Calculated properties

According to GGA-PBEsol, LiVTe2 [P63/mmc] has a Θ_D (elastic) of 284.2 K.
According to GGA-PBEsol, monoclinic BiLu2AsO8 [C2, #5] has a Θ_D (elastic) of 323.6 K.
At the GGA-PBEsol level, cubic AlCrMnW [F-43m, #216] shows a Θ_D (elastic) of 482.9 K.
At the GGA-PBEsol level, hexagonal CdMgSSe [P63mc, #186] shows a Θ_D (elastic) of 226.8 K.
According to GGA-PBEsol, WV2Ru5 [Fmm2] has a Θ_D (elastic) of 412.4 K.
According to r²SCAN, GaAl4As2Bi3 [I-4m2] has a Θ_D (elastic) of 258.2 K.
According to GGA-PBEsol, orthorhombic AlHfNb [Imma, #74] has a Θ_D (elastic) of 329.7 K.
At the DFT-LDA level, cubic Na8SeO3 [Pm-3m, #221] shows a Θ_D (elastic) of 392.6 K.
At the GGA-PBEsol level, tetragonal VAg2CuTe4 [P-42m, #111] shows a Θ_D (elastic) of 150.6 K and a directionally averaged hole effective mass (harmonic mean) of 0.481 m0.
According to r²SCAN, tetragonal Ga4PAs3 [I-42m, #121] has a Θ_D (elastic) of 371.0 K.
According to HSE, Y2NiZnSi2 [Pmm2] has a Θ_D (elastic) of 407.7 K.
According to GGA-PBEsol, monoclinic ZnSrF5 [C2/c, #15] has a Θ_D (elastic) of 307.3 K.